DFT results

Q: What does harmonic transition-state theory on RPBE//rev-vdW-DF2 give for the reaction COOH* → CO* + OH* on Mo/Si-terminated tetragonal MoSi2(110)?
A: The log10 of the rate constant of the forward reaction in s⁻¹ at 200 °C is 8.5, the log10 of the rate constant of the forward reaction in s⁻¹ at 300 °C is 9.4, the log10 of the rate constant of the forward reaction in s⁻¹ at 400 °C is 10.1 and the log10 of the reverse rate coefficient in s⁻¹ per surface site at 300 °C, for unit coverages of the reacting species is -3.0.

Task: estimate the harmonic transition-state theory on r²SCAN+rVV10//rev-vdW-DF2 result for H atom transfer from adsorbed CHNH to the Al-terminated RuAl(100) surface, leaving CNH* (remark: the same calculation in rev-vdW-DF2 missed its lab check on barriers).
Answer: log10 of the rate constant of the forward reaction in s⁻¹ at 200 °C 2.9, log10 of the rate constant of the forward reaction in s⁻¹ at 300 °C 4.6, log10 of the rate constant of the forward reaction in s⁻¹ at 400 °C 5.8 and log10 of the reverse rate coefficient in s⁻¹ per surface site at 300 °C, for unit coverages of the reacting species 11.7

Task: estimate the harmonic transition-state theory on optB88-vdW//rev-vdW-DF2 result for SiCl₃F* decomposition to SiCl₂F* + Cl* on the Si termination of C49-TiSi₂(021) in the a < c < b cell setting (remark: the same calculation in rev-vdW-DF2 missed its lab check on barriers; the saddle is mainly another motion than the bond's breaking).
Answer: log10 of the rate constant of the forward reaction in s⁻¹ at 200 °C 6.5, log10 of the rate constant of the forward reaction in s⁻¹ at 300 °C 7.5, log10 of the rate constant of the forward reaction in s⁻¹ at 400 °C 8.2, log10 of the reverse rate coefficient in s⁻¹ per surface site at 300 °C, for unit coverages of the reacting species -1.6 and log10 of the probability of reaction per surface impingement from the gas at 300 °C -5.1

Q: What does harmonic transition-state theory on rev-vdW-DF2 give for the reaction PFO* → PF* + O* on Ir(111) (remark: this method missed its lab check on barriers)?
A: The log10 of the rate constant of the forward reaction in s⁻¹ at 200 °C is -3.5, the log10 of the rate constant of the forward reaction in s⁻¹ at 300 °C is -0.6, the log10 of the rate constant of the forward reaction in s⁻¹ at 400 °C is 1.5 and the log10 of the reverse rate coefficient in s⁻¹ per surface site at 300 °C, for unit coverages of the reacting species is 2.1.

Q: What does harmonic transition-state theory on rev-vdW-DF2 give for the dissociation of adsorbed CH₃CCHCCH₃ into adsorbed CH₃CCHCCH₂ and H on the Co/Si-terminated CoSi(100) surface (remark: this method missed its lab check on barriers)?
A: The log10 of the rate constant of the forward reaction in s⁻¹ at 200 °C is 10.2, the log10 of the rate constant of the forward reaction in s⁻¹ at 300 °C is 10.8, the log10 of the rate constant of the forward reaction in s⁻¹ at 400 °C is 11.3 and the log10 of the reverse rate coefficient in s⁻¹ per surface site at 300 °C, for unit coverages of the reacting species is 8.5.

Task: estimate the harmonic transition-state theory on rev-vdW-DF2 result for the reaction SiCl3CH3* → CH3* + SiCl3* on Si-terminated TiSi(210) (axes b < c < a) (remark: this method missed its lab check on barriers; a lower path, on which other bonds change too, may exist).
Answer: log10 of the rate constant of the forward reaction in s⁻¹ at 200 °C -8.1, log10 of the rate constant of the forward reaction in s⁻¹ at 300 °C -4.5, log10 of the rate constant of the forward reaction in s⁻¹ at 400 °C -2.0, log10 of the reverse rate coefficient in s⁻¹ per surface site at 300 °C, for unit coverages of the reacting species -9.2 and log10 of the probability of reaction per surface impingement from the gas at 300 °C -15.7

Task: estimate the harmonic transition-state theory on r²SCAN+rVV10//rev-vdW-DF2 result for the dissociation step *Zn(C₂H₅)₂ → *Zn(C₂H₅) + *C₂H₅ on the (110) facet of Mo (remark: the same calculation in rev-vdW-DF2 missed its lab check on barriers; the saddle has no imaginary mode on a rigid slab; it probably has a faster way to split).
Answer: log10 of the rate constant of the forward reaction in s⁻¹ at 200 °C 11.8, log10 of the rate constant of the forward reaction in s⁻¹ at 300 °C 12.0, log10 of the rate constant of the forward reaction in s⁻¹ at 400 °C 12.1, log10 of the reverse rate coefficient in s⁻¹ per surface site at 300 °C, for unit coverages of the reacting species 4.7 and log10 of the probability of reaction per surface impingement from the gas at 300 °C 0.0

Task: estimate the harmonic transition-state theory on RPBE//rev-vdW-DF2 result for the dissociation of adsorbed COOH into adsorbed CO₂ and H on the Al/Ni-terminated NiAl(110) surface.
Answer: log10 of the rate constant of the forward reaction in s⁻¹ at 200 °C 1.1, log10 of the rate constant of the forward reaction in s⁻¹ at 300 °C 3.1, log10 of the rate constant of the forward reaction in s⁻¹ at 400 °C 4.5 and log10 of the reverse rate coefficient in s⁻¹ per surface site at 300 °C, for unit coverages of the reacting species 0.8

Q: What does harmonic transition-state theory on optB88-vdW//rev-vdW-DF2 give for the reaction C2H5* → CH3* + CH2* on Si-terminated NiSi2(111) (remark: the same calculation in rev-vdW-DF2 missed its lab check on barriers)?
A: The log10 of the rate constant of the forward reaction in s⁻¹ at 200 °C is -14.3, the log10 of the rate constant of the forward reaction in s⁻¹ at 300 °C is -9.5, the log10 of the rate constant of the forward reaction in s⁻¹ at 400 °C is -6.1 and the log10 of the reverse rate coefficient in s⁻¹ per surface site at 300 °C, for unit coverages of the reacting species is -6.1.

Q: What does harmonic transition-state theory on rev-vdW-DF2 give for the reaction of adsorbed TaNCl₃ with adsorbed H to form adsorbed TaNCl₂ and HCl on the N-terminated (10-11) surface of ε-TaN (remark: this method missed its lab check on barriers; probably too high; only an estimate, as no saddle converged; a reactant or product has no intact minimum)?
A: The log₁₀(k_1/s⁻¹), forward step, per site with θ = 1 for each adsorbed reactant, T = 200 °C is -17.4, the log₁₀(k_1/s⁻¹), forward step, per site with θ = 1 for each adsorbed reactant, T = 300 °C is -11.7 and the log₁₀(k_1/s⁻¹), forward step, per site with θ = 1 for each adsorbed reactant, T = 400 °C is -7.7.

Task: estimate the harmonic transition-state theory on RPBE//rev-vdW-DF2 result for the surface reaction Al(CH₃CH(CH₂)CH₃)3Br(ads) + TiBr₃(ads) → Al(CH₃CH(CH₂)CH₃)2Br(ads) + Ti(CH₃CH(CH₂)CH₃)Br₃(ads) on Al₃Ti(110) with Al termination (remark: the program warned about an electronic state).
Answer: log₁₀(k_1/s⁻¹), forward step, per site with θ = 1 for each adsorbed reactant, T = 200 °C 2.0, log₁₀(k_1/s⁻¹), forward step, per site with θ = 1 for each adsorbed reactant, T = 300 °C 3.7 and log₁₀(k_1/s⁻¹), forward step, per site with θ = 1 for each adsorbed reactant, T = 400 °C 4.9

Q: What does harmonic transition-state theory on RPBE//rev-vdW-DF2 give for loss of one H atom from adsorbed C₂H₆ to the surface, forming C₂H₅* and H*, on Al-terminated CuAl₂(001) (θ phase)?
A: The log10 of the rate constant of the forward reaction in s⁻¹ at 200 °C is -4.2, the log10 of the rate constant of the forward reaction in s⁻¹ at 300 °C is -1.5, the log10 of the rate constant of the forward reaction in s⁻¹ at 400 °C is 0.4, the log10 of the reverse rate coefficient in s⁻¹ per surface site at 300 °C, for unit coverages of the reacting species is 2.6 and the log10 of the probability of reaction per surface impingement from the gas at 300 °C is -16.0.

Task: estimate the harmonic transition-state theory on RPBE//rev-vdW-DF2 result for the formation of Cp_ads and H_ads from CpH_ads on the Ni/Si-terminated NiSi(111) slab.
Answer: log10 of the rate constant of the forward reaction in s⁻¹ at 200 °C 5.6, log10 of the rate constant of the forward reaction in s⁻¹ at 300 °C 6.9, log10 of the rate constant of the forward reaction in s⁻¹ at 400 °C 7.9, log10 of the reverse rate coefficient in s⁻¹ per surface site at 300 °C, for unit coverages of the reacting species 2.9 and log10 of the probability of reaction per surface impingement from the gas at 300 °C -5.7

Q: What does harmonic transition-state theory on optB88-vdW//rev-vdW-DF2 give for CH₃CHO* → CH₃CO* + H* on Cu(111) (remark: the same calculation in rev-vdW-DF2 missed its lab check on barriers)?
A: The log10 of the rate constant of the forward reaction in s⁻¹ at 200 °C is 4.3, the log10 of the rate constant of the forward reaction in s⁻¹ at 300 °C is 5.7, the log10 of the rate constant of the forward reaction in s⁻¹ at 400 °C is 6.6, the log10 of the reverse rate coefficient in s⁻¹ per surface site at 300 °C, for unit coverages of the reacting species is 8.1 and the log10 of the probability of reaction per surface impingement from the gas at 300 °C is -6.9.

Task: estimate the harmonic transition-state theory on RPBE//rev-vdW-DF2 result for the dissociation step *CH₃CH(C)NCHCNCCH → *CH₃CH(C)NCHCNC + *CH on the (111) facet of Ni (remark: the saddle has no imaginary mode on a rigid slab; the surface itself rearranges).
Answer: log10 of the rate constant of the forward reaction in s⁻¹ at 200 °C 3.8, log10 of the rate constant of the forward reaction in s⁻¹ at 300 °C 5.3, log10 of the rate constant of the forward reaction in s⁻¹ at 400 °C 6.4 and log10 of the reverse rate coefficient in s⁻¹ per surface site at 300 °C, for unit coverages of the reacting species 3.9

Task: estimate the harmonic transition-state theory on rev-vdW-DF2 result for the dissociation of adsorbed AlH₂ into adsorbed AlH and H on the Al/Rh-terminated RhAl(110) surface (remark: this method missed its lab check on barriers).
Answer: log10 of the rate constant of the forward reaction in s⁻¹ at 200 °C 13.0, log10 of the rate constant of the forward reaction in s⁻¹ at 300 °C 13.1, log10 of the rate constant of the forward reaction in s⁻¹ at 400 °C 13.1 and log10 of the reverse rate coefficient in s⁻¹ per surface site at 300 °C, for unit coverages of the reacting species 12.5

Task: estimate the harmonic transition-state theory on r²SCAN+rVV10//rev-vdW-DF2 result for AlHF* → AlH* + F* on Ru(0001) (remark: the same calculation in rev-vdW-DF2 missed its lab check on barriers).
Answer: log10 of the rate constant of the forward reaction in s⁻¹ at 200 °C -9.1, log10 of the rate constant of the forward reaction in s⁻¹ at 300 °C -5.3, log10 of the rate constant of the forward reaction in s⁻¹ at 400 °C -2.5 and log10 of the reverse rate coefficient in s⁻¹ per surface site at 300 °C, for unit coverages of the reacting species 10.4

Task: estimate the harmonic transition-state theory on RPBE//rev-vdW-DF2 result for the elementary step Ir(PF₃)₄* → Ir(PF₃)₃* + PF₃* on Si-terminated IrSi(011) (b < a < c setting).
Answer: log10 of the rate constant of the forward reaction in s⁻¹ at 200 °C 10.7, log10 of the rate constant of the forward reaction in s⁻¹ at 300 °C 11.0, log10 of the rate constant of the forward reaction in s⁻¹ at 400 °C 11.2 and log10 of the reverse rate coefficient in s⁻¹ per surface site at 300 °C, for unit coverages of the reacting species -10.4

Task: estimate the harmonic transition-state theory on rev-vdW-DF2 result for the reaction Mo(OH)N* → MoN* + OH* on Mo/N-terminated β-Mo2N(001) (remark: this method missed its lab check on barriers).
Answer: log10 of the rate constant of the forward reaction in s⁻¹ at 200 °C -1.2, log10 of the rate constant of the forward reaction in s⁻¹ at 300 °C 1.2, log10 of the rate constant of the forward reaction in s⁻¹ at 400 °C 2.9 and log10 of the reverse rate coefficient in s⁻¹ per surface site at 300 °C, for unit coverages of the reacting species 9.7

Q: What does harmonic transition-state theory on RPBE//rev-vdW-DF2 give for H atom transfer from adsorbed SiHCl₃ to the Si-terminated Mo₅Si₃(110) surface, leaving SiCl₃* (remark: the saddle is mainly another motion than the bond's breaking; the reactant is unbound in this method, so this means little)?
A: The log10 of the rate constant of the forward reaction in s⁻¹ at 200 °C is 10.0, the log10 of the rate constant of the forward reaction in s⁻¹ at 300 °C is 10.4 and the log10 of the rate constant of the forward reaction in s⁻¹ at 400 °C is 10.6.

Task: estimate the harmonic transition-state theory on r²SCAN+rVV10//rev-vdW-DF2 result for the reaction of Al(CH₃CH(CH₂)CH₃)3Br* with ScBr₂* to give Al(CH₃CH(CH₂)CH₃)2Br* and Sc(CH₃CH(CH₂)CH₃)Br₂* on the Al/Sc-terminated (111) surface of Al₃Sc (remark: the same calculation in rev-vdW-DF2 missed its lab check on barriers; the saddle is only one stage's, and another may be higher; DFT didn't follow the whole path).
Answer: log₁₀(k_1/s⁻¹), forward step, per site with θ = 1 for each adsorbed reactant, T = 200 °C 6.3, log₁₀(k_1/s⁻¹), forward step, per site with θ = 1 for each adsorbed reactant, T = 300 °C 7.6, log₁₀(k_1/s⁻¹), forward step, per site with θ = 1 for each adsorbed reactant, T = 400 °C 8.5 and log10 of the reverse rate coefficient in s⁻¹ per surface site at 300 °C, for unit coverages of the reacting species 0.0

Q: What does harmonic transition-state theory on RPBE//rev-vdW-DF2 give for SiIOCH(CH₂N(CH₃)₂)(CH₃)* → SiOCH(CH₂N(CH₃)₂)(CH₃)* + I* on the Ni-terminated δ-Ni₂Si(100) surface (b < a < c) (remark: the saddle is mainly another motion than the bond's breaking)?
A: The log10 of the rate constant of the forward reaction in s⁻¹ at 200 °C is 10.1, the log10 of the rate constant of the forward reaction in s⁻¹ at 300 °C is 10.5, the log10 of the rate constant of the forward reaction in s⁻¹ at 400 °C is 10.8 and the log10 of the reverse rate coefficient in s⁻¹ per surface site at 300 °C, for unit coverages of the reacting species is 5.8.

Task: estimate the harmonic transition-state theory on optB88-vdW//rev-vdW-DF2 result for CH₄* dissociation to CH₃* + H* on Si-terminated PtSi(011) (cell axes ordered b < a < c) (remark: the same calculation in rev-vdW-DF2 missed its lab check on barriers).
Answer: log10 of the rate constant of the forward reaction in s⁻¹ at 200 °C -2.7, log10 of the rate constant of the forward reaction in s⁻¹ at 300 °C -0.4, log10 of the rate constant of the forward reaction in s⁻¹ at 400 °C 1.2, log10 of the reverse rate coefficient in s⁻¹ per surface site at 300 °C, for unit coverages of the reacting species -7.4 and log10 of the probability of reaction per surface impingement from the gas at 300 °C -11.6

Q: What does harmonic transition-state theory on r²SCAN+rVV10//rev-vdW-DF2 give for CH₂CH* → CH₂* + CH* on Al/Ir-terminated IrAl(110) (remark: the same calculation in rev-vdW-DF2 missed its lab check on barriers)?
A: The log10 of the rate constant of the forward reaction in s⁻¹ at 200 °C is -2.0, the log10 of the rate constant of the forward reaction in s⁻¹ at 300 °C is 0.6, the log10 of the rate constant of the forward reaction in s⁻¹ at 400 °C is 2.5 and the log10 of the reverse rate coefficient in s⁻¹ per surface site at 300 °C, for unit coverages of the reacting species is 5.8.